Calculated properties

formula	case	theory	remark	XPS chemical shift ΔE_b of the Zn 2p level relative to its mean in the defect-free film [eV]
InGaZnO₄ (amorphous)	Zn atom (neighbours O at 1.91, 1.97 and 2.03 Å; H at 1.67 Å; nearest metal Ga at 3.08 Å; 1.58 Å from the defect) at an O vacancy holding one H (charge -1; as H on metal; the missing O was bonded to 2 In, 1 Ga and 1 Zn; nearest metals Zn at 1.6 Å, Ga at 2.2 Å, In at 2.4 Å, Ga at 3.1 Å and In at 3.3 Å)	HSE06 ΔSCF on r2SCAN geometries	not checked against measurements; a learned potential made the glass; metals trap two of the electrons, and in HSE06 such forms are almost never as stable as charge +1; without the cell's charged background, about 0.2 eV higher per unit of positive charge	-0.12